Cd4Al3GaBi4Te4 in R3m was studied in SevenNet-0 (machine-learned potential), where its Debye temperature from elastic constants equals 138.1 K.
Mg2CdZn2S5 in No. 119 was studied in PBEsol, where its Debye temperature from elastic constants equals 305.9 K.
Cs2AgAs in No. 63 was studied in r2SCAN, where its Debye temperature from elastic constants equals 115.6 K.
Cs5AuAsP in R3m was studied in HSE06, where its Debye temperature from elastic constants equals 107.0 K.
Li3Hg2In3Se3S5 in No. 1 was studied in HSE06, where its Debye temperature from elastic constants equals 214.5 K.
BaScAuSe3 in No. 11 was studied in PBEsol, where its Debye temperature from elastic constants equals 212.4 K.
Within r2SCAN, K2MgZrSe4 in No. 10 is found to have a Debye temperature from elastic constants of 280.4 K.
TaTe2Br2 in No. 12 was studied in PBEsol, where its Debye temperature from elastic constants equals 163.2 K.
Pb4SSeTe2 in Cm was studied in PBEsol, where its Debye temperature from elastic constants equals 194.0 K.
Within MACE-MPA-0+D3(BJ) (machine-learned potential), In3Al2NP4 in No. 8 is found to have a Debye temperature from elastic constants of 331.8 K.
Within PBEsol, Ca2Pd2Au3 in No. 12 is found to have a Debye temperature from elastic constants of 210.4 K.
Ba3LaS4 in P2/c was studied in PBEsol, where its Debye temperature from elastic constants equals 269.7 K.
Y3MgZnGa in No. 8 was studied in SevenNet-l3i5 (machine-learned potential), where its Debye temperature from elastic constants equals 228.3 K.
Within PET-OMat-S (machine-learned potential), Sc3MnCu2Pb3 in Amm2 is found to have a Debye temperature from elastic constants of 217.1 K.
Within MACE-MPA-0 (machine-learned potential), Ba2CaPbSe4 in No. 10 is found to have a Debye temperature from elastic constants of 218.5 K.
NbV2C in No. 63 was studied in PBEsol, where its Debye temperature from elastic constants equals 664.8 K.
La4PdPSe2 in P2/m was studied in r2SCAN, where its Debye temperature from elastic constants equals 231.4 K.
Within PBEsol, Sc2Te in No. 12 is found to have a Debye temperature from elastic constants of 268.6 K.
Within LDA, CsRbOsO4 in No. 82 is found to have a Debye temperature from elastic constants of 82.44 K.
ScZrTaO6 in P42nm was studied in PBEsol, where its Debye temperature from elastic constants equals 566.4 K.
Within PET-OMAD-S+D3(BJ) (machine-learned potential), Sn2BiSbS5 in Cm is found to have a Debye temperature from elastic constants of 216.9 K.
Within PBEsol, Zr2AsN in No. 123 is found to have a Debye temperature from elastic constants of 470.6 K.
Within PBEsol, ScPtIn2 in No. 63 is found to have a Debye temperature from elastic constants of 223.6 K.
TiPtO4 in No. 109 was studied in PBEsol, where its Debye temperature from elastic constants equals 484.2 K.